Simulation summary

missing O atom with F added, near the boundary of amorphous ZrO2 on amorphous Al2O3 (1.9 Å into the a-Al2O3 from interface 1) was studied in HSE (remark: one site in one model; includes a wider rearrangement of the stack; not checked against measurements), where its E_b (positive if bound) vs. interstitial F 5.5 Å into amorphous Al2O3, E_F at the conduction band minimum of amorphous ZrO2 equals -0.30 eV.